First-principles data

Calculations on Li2MgH4 in #91 (reaction: release_H2) with the RPA on a reaction (on r2SCAN's orbitals) yield a RPA H2 release energy of 0.78 eV per molecule. With the RPA on a reaction (on r2SCAN's orbitals), we obtain for Nb3H2 in #12 a RPA H2 release energy of 0.93 eV per molecule. Calculations on cubic NaMgH3 (reaction: release_H2) with the RPA on a reaction (on r2SCAN's orbitals) yield a RPA H2 release energy of 0.87 eV per molecule.